Calculated properties

formula & space group & system & theory & result \\
\hline
La7YAg8O16 & R-3m & - & B3LYP & computed band gap 4.47 eV \\
β-Lu2Si2O7(110) surface & - & - & band alignment in G0W0 (on r2SCAN's bands) & ionisation energy by G0W0 at the most stable face 9.19 eV; electron affinity by G0W0 at the most stable face 1.61 eV \\
TiGe & Fm-3m & - & r2SCAN & magnetic moment 0.00 μB per atom \\
BaLaGa3O7 & Cmm2 & - & r2SCAN & volume 15.1 Å³ per atom \\
Mg2GaPN4 & Pmn2_1 & - & HSE06 & computed band gap 4.07 eV \\
Ti2CdC MAX phase & - & - & r2SCAN & formation energy -0.63 eV per atom \\
Pd7B3 & P63mc & interstitial O & r2SCAN & volume that one added O atom takes up 15.5 Å³; change of the cell's net moment with one O atom added 0.00 μB \\
Ni8P3 & R-3c & - & r2SCAN & magnetic moment 0.00 μB per atom \\
LuMgCuAs2 & P3m1 & - & r2SCAN & volume 19.9 Å³ per atom \\
CaAg2O4 & I4_1/a & - & r2SCAN & density 5.99 g/cm³; energy above competing phases -61 meV/atom; cohesive energy 3.85 eV/atom \\
Na2PdF5 & C2/m & - & r2SCAN+rVV10 & magnetic moment 0.00 μB per atom \\
ZrGeTe3 & C2/m & (001) surface, slab: large & the study of adsorption in HSE06+D4 (starting from r2SCAN+rVV10's structures) & adsorption energy of CO by HSE06+D4 -0.10 eV \\
Gd2Zr2O7 & Fd-3m & - & HSE06 & magnetic moment 0.00 μB per atom \\
Na2MnSe2 & Ibam & - & r2SCAN & bulk modulus 30 GPa \\
AgAl3As2Te2 & P-4m2 & - & r2SCAN+rVV10, without spin-orbit coupling, at 300 K & density-of-states mass of the electrons 0.71 mₑ; density-of-states mass of the holes 4.14 mₑ \\
Zr2IrAl3(11-20) surface & R-3m & - & r2SCAN & work function 4.17 eV \\
Ra3In4O9 & R-3m & - & r2SCAN & bulk modulus 119 GPa \\
LaSbO4 & P2_1/c & point defect Te_Sb & the study of a defect in HSE06 (with r2SCAN+rVV10's lattice and size correction) & dopant donor level below the conduction-band bottom, by HSE06 1.45 eV; defect's acceptor level by HSE06, above the valence-band top 2.74 eV; defect's deepest level by HSE06, from the nearer band edge 1.45 eV \\
Ca2Pd6Sb & R-3m & - & r2SCAN & bulk modulus 107 GPa \\
Cd2Tl5 & I4/mmm & - & r2SCAN+rVV10 & formation energy 0.03 eV per atom \\
SnGeS3 & P2_1/c & - & r2SCAN+rVV10 & bulk modulus 19 GPa \\
β-Ga2O3 & C2/m & point defect Mn_Ga & the study of a defect (r2SCAN, along one configuration coordinate) & width of the defect's emission band at half its height, at 300 K 0.67 eV; defect's Huang-Rhys factor 16.5 \\
Ag3InGa2Se6 & I-4 & - & r2SCAN+rVV10 & energy of the cheapest swap of two unlike atoms 0.01 eV \\
TiS3 & P2_1/m & point defect Li_i & the study of a defect (r2SCAN+rVV10, against HSE06's band edges) & defect's formation energy in mid-gap, under the growth that favours it 0.74 eV; interstitial's formation energy in mid-gap, from its element -1.64 eV \\